* AuAgF6 [R-3], Hg substituting for Au, 1 in 4: HLE17 (remark: doubtful: the moment doesn't fit the electron count, so bands are partly filled on this k-mesh) optical reflectivity at a wavelength of 589 nm 45.20 %, RI at 589 nm 1.204, extinction coefficient at 589 nm 1.982, RI at 193 nm 0.808, extinction coefficient at 193 nm 0.044
* Ga2Al3PAs4 [R3m], neutral As-on-P antisite, 70-atom cell: r2SCAN+D3(BJ)-ATM computed largest energy gap near the Fermi level 1.680 eV, computed ε(lowest unoccupied) − ε(highest occupied) 1.680 eV
* MgY2GeO6 [R-3], (11-20) surface, 5.4 Å film: HISS electron affinity (EA) 2.20 eV
* rhombohedral Zn2SiO4 [No. 148], antimony-for-zinc substitution (Sb_Zn) (site 2 of 2), 1 in 12: HISS computed largest energy gap near the Fermi level 2.511 eV, computed ε(lowest unoccupied) − ε(highest occupied) 2.076 eV, M_tot per cell 1 μB; vs measured: undoped Zn2SiO4 (willemite, R-3): band gap 5.4 eV
* Y3PSe2 [P-3m1], (10-10) surface, 13.8 Å film: PBEsol mean density of states in a window of roughly ±0.2 eV centred on EF 0.449 states/eV per atom
* CdZn4O5 [I-4], (100) surface, 7.3 Å film: optPBE-vdW (remark: doubtful: it includes the strain energy of another functional's geometry) surface energy σ 1.45 J/m²
* BaSr3Sb2O [I4mm]: HSE06 ΔHf -1.72 eV per atom
* orthorhombic HPbOI(010) surface [No. 62], 10.4 Å film: sX-LDA electron affinity (EA) 2.60 eV
* rhombohedral Mg3Pb4S7 [No. 166], neutral magnesium vacancy (V_Mg) (site 2 of 2), 42-atom cell: PBEsol mean density of states in a window of roughly ±0.4 eV centred on EF 0.294 states/eV per atom
* Ag2CdSnS4 [Pmn21], Nb substituting for Sn, 1 in 4: MS0 M_tot per cell 0.964 μB, largest single-site spin moment (m_max) 0.678 μB
* orthorhombic Ti2Ru3Ir3Al4 [No. 44]: r2SCAN+rVV10 mean density of states in a window of roughly ±0.4 eV centred on EF 0.246 states/eV per atom
* trigonal GaAl3N3As(11-20) surface [No. 156], 6.5 Å film: PBEsol electron affinity (EA) 3.96 eV
* rhombohedral SnGe13 [No. 160], neutral germanium vacancy (V_Ge) (site 12 of 13), 42-atom cell, Sn-rich: HSE06 (remark: doubtful) defect formation enthalpy ΔHf 2.91 eV
* tetragonal Pd4Ag5(001) surface [No. 139], 7.9 Å film: HSE06 work function φ 4.60 eV
* Fe6Co5Ni, (10-10) film, about 10 Å thick ({211} on the underlying cubic axes), with Mo for the outermost Fe: BEEF-vdW (remark: doubtful: the cells may differ in a second way, such as a distortion that only some of them made, so their differences needn't come from the stated change) work function φ 4.43 eV
* monoclinic Ti3NbGe5Si3 [No. 3], neutral niobium-on-germanium antisite defect (Nb_Ge) (next to 8 Ge, 2 Nb, 1 Si and 3 Ti), 36-atom cell: r2SCAN mean density of states in a window of roughly ±0.4 eV centred on EF 0.356 states/eV per atom